Computed values

crystal  space group  theory  result
hexagonal CsSnAs  P6₃mc  r²SCAN+rVV10  theoretical E_gap 0.53 eV
orthorhombic Hf₂TeO₆  Aea2  HSE06  theoretical E_gap 4.39 eV
tetragonal Mn₂CoH₅  I4mm  r2SCAN  ρ_calc 4.87 g/cm^3; E_hull (compound itself excluded from the hull) -41 meV per atom; cohesive energy (E_coh) 2.95 eV per atom
K3SbS3  R3c  PBE  volume per atom 31.6 Å3/atom
K2CuAuCl6  P21  r²SCAN+rVV10  ρ_calc 3.72 g/cm^3; E_hull (compound itself excluded from the hull) 36 meV per atom; cohesive energy (E_coh) 3.06 eV per atom
Fe2SeS3  P21  r2SCAN  E_f -0.42 eV per atom
orthorhombic MnReBr₆  Imm2  r²SCAN+U+rVV10  E_f -0.69 eV per atom
GdCo4ZnSi3  I4mm  r2SCAN  net magnetic moment μ 0.00 μB/atom
monoclinic KMn₄AsSe₃  Pm  HSE06  theoretical direct gap E_g^dir 1.60 eV; ρ_calc 3.63 g/cm^3
cubic CoBe₄Ga  F4̄3m  r2SCAN  bulk modulus K 161 GPa
hexagonal ScRh₂Al₃  P6/mmm  r2SCAN  net magnetic moment μ 0.00 μB/atom
triclinic Mn₂MoCl₇  P1  r²SCAN+rVV10  E_f -1.49 eV per atom
CaBeC  Pnma  r2SCAN  volume per atom 13.1 Å3/atom
α-LuAlB₄  -  r2SCAN  ρ_calc 6.95 g/cm^3; E_hull (compound itself excluded from the hull) -42 meV per atom; cohesive energy (E_coh) 5.99 eV per atom; density of states at the Fermi energy 0.12 per eV per atom
trigonal Ga₂HfTe₄  P3m1  HSE06  theoretical direct gap E_g^dir 1.26 eV
orthorhombic BaPbCu₂S₄  Ama2  r2SCAN  theoretical E_gap 0.10 eV
Ba3(PO4)2  R-3m  PBE  net magnetic moment μ 0.00 μB/atom
tetragonal RhIn₂  P4/mmm  r2SCAN  volume per atom 21.1 Å3/atom
trigonal KLiMg₂H₆  P3̄1m  r2SCAN  net magnetic moment μ 0.00 μB/atom
tetragonal CrOsO₄  P4̄2₁m  r²SCAN+U  volume per atom 10.4 Å3/atom
tetragonal Ba₄Co₂Ti₂O₁₁  I4/mmm  r2SCAN  largest atomic magnetic moment 2.75 μB; magnetisation μ_0M 0.00 T; energetic preference for ferromagnetism over the lowest-lying alternative ordering -9.4 meV per magnetic atom
cubic CoCdH₃  Pm3̄m  r2SCAN  largest atomic magnetic moment 1.15 μB; magnetisation μ_0M 0.00 T; energetic preference for ferromagnetism over the lowest-lying alternative ordering -146 meV per magnetic atom
monoclinic Na₂PdTe₂  C2/m  r2SCAN  ρ_calc 4.82 g/cm^3; E_hull (compound itself excluded from the hull) 16 meV per atom; cohesive energy (E_coh) 2.97 eV per atom
cubic ZrMo₃  Pm3̄n  r2SCAN  net magnetic moment μ 0.00 μB/atom
Bi2S2BrCl  Pmm2  HSE06  theoretical E_gap 2.09 eV
orthorhombic Y₂Pt₅Au  Pbam  r2SCAN  −ΔE_rxn for N₂ uptake 1.42 eV per molecule; relative mass taken up as N₂ in the first step 0.7 %
K3AuO  Pm-3m  r²SCAN+rVV10  net magnetic moment μ 0.00 μB/atom
tetragonal MgRuAs  P4/nmm  r2SCAN  theoretical E_gap 0.00 eV
Ba2Pd12In5  R-3m  r2SCAN  bulk modulus K 99 GPa
monoclinic CoICl  Cc  r²SCAN+U+rVV10  ρ_calc 4.00 g/cm^3
cubic Tl₂CuMoF₆  Fm3̄m  r²SCAN+U  volume per atom 15.6 Å3/atom
orthorhombic Al(OH)F₂  Pnma  PBE  E_f -2.67 eV per atom